DFT results

Pt2Ni8Ga in C2/m, (110) surface, 3.5 Å film
functional: PBEsol+DMFT
max. long-lived d moment (PM state): 0.673 μ_B
maximum instantaneous local moment of a d shell: 1.043 μ_B
quasiparticle mass enhancement factor m*/m$_{b}$: 3.398

GaAlP$_{2}$ in R$\bar{3}$m, (11$\bar{2}$0) slab, 5.8 Å slab
functional: PET-OMAD-S (machine-learned potential)
surface energy: 0.98 J/m²

MgHgZn$_{2}$Te$_{4}$ in I$\bar{4}$2m
functional: LDA
remark: doubtful: it includes the strain energy of another functional's geometry
heat of formation: -0.41 eV atom⁻¹

SbP in R3m, sheet, 3 layers
functional: TASK
computed E$_{g}$: 0.00 eV

Ti3Pt3Ge2Si in Imm2, (100) surface, 4.2 Å film
functional: HSE06
ionisation energy: 4.31 eV

chalcopyrite cadmium germanium arsenide, Ga at the Ge position ($\mathrm{Ga_{Ge}}$), 1 of 8 replaced
functional: r²SCAN
substitutional energy: -0.11 eV

La$_{2}$Pd$_{3}$AuP$_{4}$ in C222, Te at the P position ($\mathrm{Te_{P}}$) (site 2 of 3), 1 of 12 replaced
functional: HSE06
near-Fermi-level density of states (DOS, window half-width ≈ 0.4 eV): 0.294 states/eV per atom

CsRb$_{3}$Sc$_{4}$S$_{8}$ in R3m
functional: r²SCAN
alloy formation enthalpy from the R3m parent compounds CsScS$_{2}$ and RbScS$_{2}$: 4.207 meV per atom